Computed values

According to DFT-PBEsol, HfTiTaNbB8 in Pmmm has an average volume per atom of 9 A^3/atom.
At the PBE+D3(BJ) level, GeAsSe in Pnna shows a calculated smallest direct gap of 1.344 eV.